First-principles data

WS2/HfSe2 van der Waals heterostructure by r2SCAN+rVV10 with HSE06 band edges (remark: this method failed a lab check: barrier for holes) -> VBM of HfSe2 relative to WS2 -0.0186 eV